{"compound": "HfZrO4", "space_group": "Pc", "system": "hydrogen-fluorine pair (H_i–F_O), on the O sublattice with 1 Hf and 2 Zr neighbours, average bond length 2.11 Å, total magnetization 0 μB for q = 0 and 1 μB for q = -1", "method": "DD-r2SCAN", "remark": "one charge is never the lowest (negative U); such values missed their lab check", "Franck–Condon relaxation energy in charge state 0 after a vertical transition from charge state -1 [eV]": 0.93, "mean number of phonons emitted (Huang–Rhys factor) on relaxing in charge state 0 from the charge -1 geometry": 27, "effective vibrational energy ħΩ of the charge 0 state along the 0/-1 configuration coordinate [meV]": 27, "effective vibrational energy ħΩ of the charge -1 state along the 0/-1 configuration coordinate [meV]": 27}
{"compound": "clean bixbyite Y2O3(111) surface", "system": "reacted hexafluoroacetylacetone (enol) (split into C5HF6O2 (on Y) and H (on O)), coverage = 0.52/nm2", "method": "r2SCAN on r2SCAN+rVV10 geometries", "remark": "other products may be lower", "ΔE_vac (adsorbate-covered minus adsorbate-free surface) [eV]": -0.24}